Calculated properties

compound; case; functional; atomic charge of the reacting Si atom at the transition state from Bader analysis [e]; atomic charge of the reacting H atom at the transition state from Bader analysis [e]
bare α-quartz SiO2(0001), closed by siloxane bridges; "etch step (*O)2SiF2 + H2O(g) → (*O)SiF2(OH) + *OH (H2O breaking the Si-O back bond; once the site has reacted with 2 HF), 1.44 nm² cell"; r2SCAN+rVV10; 3.38; 0.66